Calculations on Pt3 S1 Se7 V1 [P3m1] with PBE+D3(BJ) yield a density of 8.578 g/cm³, a mean distance to the nearest neighbour of 2.499 Å, a lattice constant a of 3.695 Å, a lattice constant c of 19.99 Å and a mean distance from the V site to its 6 nearest neighbours of 2.500 Å.
In the lab, Ti (fcc, Fm-3m) shows a = 4.02 Å (film, nanostructure, nanocrystalline, initial growth stage, ion-beam sputtered). In the lab, Ti (hcp, P63/mmc) shows a density of 4.506 g/cm³ (298 K). Calculations on fcc titanium with DFT (PBE) yield a density of 4.586 g/cm³, a mean distance to the nearest neighbour of 2.905 Å, a lattice constant a of 4.108 Å and a mean distance from the Ti site to its 12 nearest neighbours of 2.905 Å.
With DFT (PBE), we obtain for Ag2 Pd1 Sn1 [Pm] a density of 10.01 g/cm³, a mean distance to the nearest neighbour of 2.853 Å, a lattice constant a of 5.231 Å, a lattice constant b of 4.766 Å, a lattice constant c of 5.868 Å and a β of the conventional cell of 90.88 °.
With DFT (PBEsol), we obtain for Ge3C [P63mc] a density of 5.580 g/cm³, a mean distance to the nearest neighbour of 2.130 Å, a lattice constant a of 3.593 Å, a lattice constant c of 12.24 Å and a mean distance from the C site to its 4 nearest neighbours of 2.115 Å.